{"formula": "amorphous InGaZnO4 cooled from the melt at 3 K/ps", "case": "In atom (neighbours O at 2.09, 2.10, 2.11 and 2.18 Å; nearest metal In at 3.24 Å; 2.22 Å from the defect) with the most spin in its sphere at an O vacancy with one H 2.8 Å away (charge 0; as H on metal; the missing O was bonded to 1 Ga and 3 Zn; the metals nearest to the vacant site are Zn at 1.9 Å, In at 2.2 Å, Zn at 2.6 Å, Zn at 2.7 Å and Zn at 3.1 Å)", "xc": "LAK on r2SCAN geometries", "remark": "not checked against measurements; a learned potential made the glass; it may ionize in a larger cell; the isotropic part lacks core polarization; this form is never the stable one in HSE06", "a_iso(¹¹⁵In) [MHz]": 1599, "smallest-magnitude principal value of the ¹¹⁵In hyperfine tensor [MHz]": 1551, "¹¹⁵In hyperfine interaction along the principal axis of second-strongest coupling [MHz]": 1553, "A_max(¹¹⁵In) (hyperfine principal value of largest magnitude) [MHz]": 1693}
{"formula": "monoclinic HfO2", "sg": "P21/c", "case": "Ta on Hf's site next to Y on Hf's site, charge 0, atom: O with 1 Ta at 1.91 Å, 1 Hf at 2.16 Å and 1 Y at 2.22 Å, 1.9 Å from the defect", "xc": "PBEsol ΔSCF on r2SCAN geometries", "remark": "such values missed their lab check", "O 1s BE shift referenced to the same crystallographic site in the pristine host [eV]": 0.10, "ΔE_B(O 1s) relative to the perfect-crystal O site average [eV]": -0.13}